Simulation summary

With DFT-HSE06, we obtain for interstitial H near the interface of amorphous HfO2 on amorphous In2O3 (0.9 Å into the amorphous In2O3 from interface 1, bonded to 1 O at charge +1, bonded to 1 In at charge -1) (remark: one site in one model; one charge is only metastable; its depth differs with its charge; this method missed its lab check) an ε(+1/-1) − E_VBM, a-In2O3 of 3.63 eV, a trap depth below the conduction band of amorphous In2O3, +1/-1 transition of -1.59 eV, an ε(+1/-1) − E_VBM, a-HfO2 of 3.91 eV and a trap depth below the conduction band of amorphous HfO2, +1/-1 transition of 1.65 eV.